Simulation summary

According to PBEsol, TlO3Br in R3m (remark: doubtful: two programs disagree under PBEsol) has a computed bandgap of 3.31 eV.

At the RS-DDH level, K2SiCl6 in Fm-3m shows a computed bandgap of 6.22 eV.

According to HSE06, lanthanum palladium silicide (LaPdSi) in No. 109 (+0.75% uniaxial strain parallel to [110]) has a computed bandgap of 0.00 eV.

According to r2SCAN, Mg6RuIn2 in P-62m has a computed bandgap of 0.00 eV.